DFT results

| formula | symmetry | system | theory | remark | result |
|---|---|---|---|---|---|
| a rearranged form of amorphous SiO2 with OH, after adsorbing 5.5 HCl per nm² | - | 1.45 nm² cell | RPBE//r2SCAN+rVV10 | a rebuilt layer, which a real surface needn't reach; one patch of a glass that a learned potential made | vacuum potential energy step change from the unmodified surface, relative to the deep-slab potential 1.07 eV |
| rutile titanium dioxide | P42/mnm | substitutional gallium impurity at the titanium site, charge +1, spin 1, about Cs symmetry, nucleus: O with 3 Ti at 1.92 to 2.09 Å, 2.71 Å from the atom with the most spin, mean of 2 alike | HSE | - | a_iso(¹⁷O) -6.77 MHz; ¹⁷O dipolar hyperfine coupling T (A∥ = a_iso + 2T) 2.90 MHz; eQV_zz/h at the ¹⁷O nucleus -1.81 MHz; η_EFG 0.86; local spin population from Voronoi analysis 0.062 electrons; net s-electron spin within the atom's projector augmented-wave sphere 0.002 electrons |
| amorphous gallium zinc oxide (1:1 Ga:Zn) with one O replaced by N | - | O site, original bond lengths 1.89 Å (Ga) and 1.94, 1.97, 2.05 Å (Zn) | DD-PBE0 | a learned potential made the glass; not checked against measurements, and a related check on crystals missed; one site in one model | (+/−) thermodynamic transition level below the conduction band edge 2.07 eV; (+/−) thermodynamic transition level above the valence band edge 2.11 eV |
| the reaction cyclo[CCHCHCHCH]* → cyclo[CCCHCHCH]* + H* on Al/Co-terminated CoAl(110) | - | - | optB88-vdW//rev-vdW-DF2 | the same calculation in rev-vdW-DF2 missed its lab check | E_a from the adsorbed reactant 0.46 eV |
| rutile-phase TiO2 containing 2 La in place of Ti and 1 vacant O site per 8 formula units | - | lowest-energy configuration found, (001) film under -2% biaxial strain, space group P1, ideal rutile axes with a ≤ b | LDA | the same calculation in PBEsol on the r2SCAN+rVV10 structure missed its lab check; the rutile cell is partly reconstructed | optical dielectric constant ε_opt (E ∥ a) 5.04; high-frequency dielectric constant along b 5.14; optical dielectric constant along the c axis 5.49 |
| non-crystalline In–Ga–Zn oxide with [In]:[Ga]:[Zn] = 5:1:6 | - | Ga atom (bonded to 4 O; 3.98 Å from the defect) at an O vacancy holding two H (charge +2; as one H on metal and a hydroxyl; the missing O was bonded to 2 In and 1 Ga; nearest metals Ga at 1.7 Å, In at 2.1 Å, Zn at 3.2 Å, In at 3.3 Å and Zn at 3.4 Å) | LAK on r2SCAN geometries | such values missed their lab check; a learned potential made the glass | C_Q (e²qQ/h) of ⁷¹Ga -12.8 MHz |
| a-InZnO (In:Zn = 2:1) | - | Zn atom (bonded to 4 O; 3.68 Å from the defect) at an O vacancy holding one H (charge +1; as H on metal; the missing O was bonded to 3 In; nearest metals In at 1.8 Å, In at 2.1 Å, In at 3.5 Å, In at 3.6 Å and In at 3.6 Å) | LAK on r2SCAN geometries | such values missed their lab check; a learned potential made the glass; includes a lasting rearrangement of the glass; the sign means little, as η is near 1 | ⁶⁷Zn quadrupole coupling constant (C_Q) 21.3 MHz |
| ruthenium | P63/mmc | Ag in solid solution | r²SCAN | this method missed its lab check on differences between solutes | equilibrium vacancy-mechanism diffusion activation energy Q, measured from its lowest-energy site 4.71 eV |